Computed values

With r2SCAN+rVV10, we obtain for a free-standing (110) slab of polar orthorhombic (Pca21) HfO₂ with 4 cation layers (polar axis c, bare) (remark: not checked against measurements) an effective coordination number in cation layer 1 (counted from the surface, mean of both faces) of 5.3 and an effective coordination number in cation layer 2 (counted from the surface, mean of both faces) of 6.6.

With r2SCAN+rVV10, we obtain for a free-standing (110) slab of polar orthorhombic (Pca21) ZrO₂ with 7 cation layers (polar axis c, bare) (remark: not checked against measurements) an effective coordination number in cation layer 1 (counted from the face with the higher vacuum level) of 4.4, an effective coordination number in cation layer 2 (counted from the face with the higher vacuum level) of 6.6, an effective coordination number in cation layer 3 (counted from the face with the higher vacuum level) of 6.7, an effective coordination number in cation layer 4 (counted from the face with the higher vacuum level) of 6.7, an effective coordination number in cation layer 5 (counted from the face with the higher vacuum level) of 6.8 and an effective coordination number in cation layer 6 (counted from the face with the higher vacuum level) of 6.6.

Calculations on a free-standing (112) film of 8 cation layers cut from tetragonal (P42/nmc) Hf0.5Zr0.5O2 (indexed on a 3.6 × 3.6 × 5.2 Å cell, Hf and Zr in alternate planes, with 1 H2O taken up on each face per 37 Å² cell) with r2SCAN+rVV10 (remark: not checked against measurements; it may have no barrier to the lower form; sensitive to the arrangement of H; only metastable) yield an effective coordination number in cation layer 1 (counted from the face with the higher vacuum level) of 5.6, an effective coordination number in cation layer 2 (counted from the face with the higher vacuum level) of 6.1, an effective coordination number in cation layer 3 (counted from the face with the higher vacuum level) of 7.2, an effective coordination number in cation layer 4 (counted from the face with the higher vacuum level) of 6.4, an effective coordination number in cation layer 5 (counted from the face with the higher vacuum level) of 6.6 and an effective coordination number in cation layer 6 (counted from the face with the higher vacuum level) of 7.1.